First-principles data

## a-Ga-Zn-O (cation ratio Ga:Zn = 1:1), Ga atom (neighbours O at 1.80, 1.83 and 1.89 Å; H at 1.65 Å; nearest metal Zn at 3.11 Å; 1.65 Å from the defect) at an O vacancy holding one H (charge -1; as H on metal; the missing O was bonded to 2 Ga and 2 Zn; nearest metals Ga at 1.7 Å, Zn at 2.1 Å, Ga at 2.3 Å, Zn at 2.4 Å and Zn at 2.8 Å)
LAK on r²SCAN geometries results
remark: such values missed their lab check; a learned potential made the glass; it may ionize in a larger cell; metals trap two of the electrons
nuclear quadrupole coupling constant C_Q of ⁷¹Ga: 18.0 MHz
EFG asymmetry parameter η: 0.66

## amorphous Ga-Zn oxide (Ga:Zn = 5:1), Ga atom (bonded to 5 O; 3.65 Å from the defect) at an O vacancy (charge 0; the missing O was bonded to 3 Ga and 1 Zn; nearest metals Ga at 1.6 Å, Ga at 1.8 Å, Ga at 2.1 Å, Zn at 2.7 Å and Ga at 3.5 Å)
HSE06 on r²SCAN geometries results
remark: such values missed their lab check; a learned potential made the glass
nuclear quadrupole coupling constant C_Q of ⁷¹Ga: 15.3 MHz

## amorphous InGaZnO4 (cooled at 270 K/ps), Ga atom (bonded to 4 O; 3.39 Å from the defect) at two interstitial H from a split H2 (charge 0; as one H on metal and a hydroxyl; the metals nearest to either H are Zn at 1.7 Å, In at 2.1 Å, Zn at 2.5 Å, Zn at 2.5 Å and In at 2.7 Å)
r²SCAN results
remark: such values missed their lab check; a learned potential made the glass
nuclear quadrupole coupling constant C_Q of ⁷¹Ga: -16.9 MHz
EFG asymmetry parameter η: 0.77

## a-In-Ga-O (cation ratio In:Ga = 2:1), Ga atom (with a share of the trapped electrons; neighbours O at 1.96, 2.00, 2.02 and 2.02 Å; nearest metal In at 2.77 Å; 1.91 Å from the defect) at an O vacancy holding one H (charge -1; as H on metal; the missing O was bonded to 1 In and 2 Ga; nearest metals In at 1.7 Å, Ga at 1.9 Å, Ga at 2.4 Å, In at 3.2 Å and Ga at 3.4 Å)
r²SCAN results
remark: such values missed their lab check; a learned potential made the glass; it may ionize in a larger cell; metals trap two of the electrons, and in HSE06 such forms are almost never as stable as charge +1
nuclear quadrupole coupling constant C_Q of ⁷¹Ga: 10.7 MHz
EFG asymmetry parameter η: 0.28

## a-Ga-Zn-O (cation ratio Ga:Zn = 2:1), Ga atom (bonded to 4 O; 3.28 Å from the defect) at interstitial H (charge -1; as H on metal; nearest metals Ga at 1.5 Å, Ga at 3.3 Å, Zn at 3.3 Å, Ga at 3.3 Å and Ga at 3.4 Å)
LAK on r²SCAN geometries results
remark: such values missed their lab check; a learned potential made the glass; usually not the lowest form at this charge; includes a lasting rearrangement of the glass
nuclear quadrupole coupling constant C_Q of ⁷¹Ga: 10.0 MHz

## a-In-Ga-O (cation ratio In:Ga = 1:5), Ga atom (neighbours O at 1.82, 1.87 and 1.87 Å; H at 1.53 Å; nearest metal Ga at 3.13 Å; 1.53 Å from the defect) at interstitial H (charge -1; as H on metal; nearest metals Ga at 1.5 Å, In at 2.2 Å, Ga at 2.7 Å, Ga at 3.1 Å and Ga at 3.2 Å)
r²SCAN results
remark: such values missed their lab check; a learned potential made the glass; usually not the lowest form at this charge; the sign means little, as η is near 1
nuclear quadrupole coupling constant C_Q of ⁷¹Ga: -20.3 MHz
EFG asymmetry parameter η: 0.93

## amorphous In-Ga-Zn oxide (In:Ga:Zn = 1:4:1), Ga atom (bonded to 5 O; 3.64 Å from the defect) (the higher in coupling of 2 such) at interstitial H (charge +1; as a hydroxyl; nearest metals Ga at 2.4 Å, Ga at 2.4 Å, Ga at 2.8 Å, Zn at 2.9 Å and Ga at 3.0 Å)
r²SCAN results
remark: such values missed their lab check; a learned potential made the glass
nuclear quadrupole coupling constant C_Q of ⁷¹Ga: -7.6 MHz
EFG asymmetry parameter η: 0.19

## amorphous oxide with a metal composition of In:Ga:Zn = 3:2:1, Ga atom (bonded to 5 O; 3.79 Å from the defect) at an O vacancy holding two H (charge 0; as two H on metals; the missing O was bonded to 2 In and 2 Ga; nearest metals Ga at 1.6 Å, Ga at 1.9 Å, In at 2.9 Å, In at 3.4 Å and In at 3.5 Å)
r²SCAN results
remark: such values missed their lab check; a learned potential made the glass; includes a lasting rearrangement of the glass
nuclear quadrupole coupling constant C_Q of ⁷¹Ga: -17.9 MHz
EFG asymmetry parameter η: 0.52

## amorphous oxide with a metal composition of In:Ga:Zn = 1:1:4, Ga atom (bonded to 5 O; 3.70 Å from the defect) at interstitial H (charge -1; as H on metal; nearest metals Zn at 1.8 Å, Ga at 1.8 Å, Zn at 2.2 Å, Zn at 2.5 Å and Zn at 2.7 Å)
HSE06 on r²SCAN geometries results
remark: such values missed their lab check; a learned potential made the glass; usually not the lowest form at this charge
nuclear quadrupole coupling constant C_Q of ⁷¹Ga: -10.7 MHz

## a-In-Ga-O (cation ratio In:Ga = 1:2), Ga atom (bonded to 4 O; 2.56 Å from the defect) at an O vacancy holding one H (charge +1; as H on metal; the missing O was bonded to 1 In and 2 Ga; nearest metals Ga at 1.7 Å, In at 2.0 Å, Ga at 2.6 Å, Ga at 3.3 Å and In at 3.4 Å)
LAK on r²SCAN geometries results
remark: such values missed their lab check; a learned potential made the glass
nuclear quadrupole coupling constant C_Q of ⁷¹Ga: 32.8 MHz

## amorphous Ga₂O₃ (a-Ga₂O₃), Ga atom (bonded to 5 O at 1.87 to 2.02 Å), defect-free, quenched sample 7
r²SCAN results
remark: such values missed their lab check; a learned potential made the glass
nuclear quadrupole coupling constant C_Q of ⁷¹Ga: -11.3 MHz
EFG asymmetry parameter η: 0.45

## amorphous In-Ga-Zn oxide (In:Ga:Zn = 1:3:6), Ga atom (bonded to 4 O at 1.81 to 1.90 Å), defect-free, quenched sample 7
HSE06 on r²SCAN geometries results
remark: such values missed their lab check; a learned potential made the glass; the sign means little, as η is near 1
nuclear quadrupole coupling constant C_Q of ⁷¹Ga: -12.9 MHz